DFT results

BaYMn4P4 (P4/mmm), at 6 GPa by LDA → DOS near E_F (about ±0.2 eV) 0.900 states/eV per atom, near-E_F spin polarization -12.13 %, max. atomic spin moment m_s 0.294 Bohr magnetons
Sr3Cd2P4 (C2/m) by r²SCAN → shear modulus (VRH average) 33.19 GPa, Young's modulus E in the Hill approximation 82.71 GPa, polycrystalline Poisson's ratio ν (Hill average) 0.246, polycrystalline P-wave velocity 4.662 km/s, polycrystalline transverse sound velocity 2.706 km/s, Θ_D (elastic) 306.2 K